First-principles data

PET-OMAD-S (machine-learned potential) gives HgBiAs [R3m, rhombohedral] a polycrystalline shear modulus in the Voigt-Reuss-Hill approximation of 9.81 GPa, a Hill-averaged Young's modulus of 26.01 GPa, a C<sub>11</sub> of 41.92 GPa, a C<sub>12</sub> of 23.88 GPa, a C<sub>13</sub> of 16.61 GPa and a C<sub>33</sub> of 31.64 GPa. DFT (LDA) gives a (010)-oriented ordered W<sub>0.5</sub>Mo<sub>0.5</sub>Ge<sub>2</sub> surface [Cmmm, orthorhombic] (16.4 Å film) (remark: doubtful: it includes the strain energy of another functional's geometry) a surface energy per unit area of 1.90 J/m^2. DFT-PBEsol predicts that the (100) surface of Sr2MgBi2 [Cmc21] (9.7 Å film) has a calculated minimum direct energy gap of 0.382 eV. DFT-r2SCAN gives an Au<sub>Pt</sub> center in ordered W<sub>0.5</sub>Mo<sub>0.5</sub>Pt [P4/mmm, tetragonal] (1 in 16) a lattice parameter a of 3.843 Å, a unit-cell edge length c of 4.138 Å, a mean dopant–neighbour distance over the 12 closest atoms of 2.811 Å and a lattice volume change on a per-atom basis of 0.415 %. PBEsol+DMFT predicts that a Va<sub>N</sub><sup>0</sup> center (next to 4 V and 2 W) in V<sub>2</sub>W<sub>2</sub>CN<sub>3</sub> [Fmm2, orthorhombic] (24-atom cell) has a largest screened d-shell local moment in the paramagnetic phase of 0.363 Bohr magnetons and a maximum short-time (τ = 0) d-shell moment of 1.763 Bohr magnetons. PBEsol+D3(BJ) predicts that a (010)-oriented SrBiO<sub>2</sub>Br surface [P2<sub>1</sub>/m, monoclinic] (4.2 Å film) has a calculated band gap of 3.15 eV. DFT-r2SCAN predicts that ordered AgTe<sub>0.5</sub>SSe<sub>0.5</sub> [Cmc2<sub>1</sub>, orthorhombic] has a calculated band gap of 1.40 eV. BLYP gives Ti4SbN2S [P-6m2] (remark: doubtful: it includes the strain energy of another functional's geometry) a formation enthalpy of -1.33 eV per atom.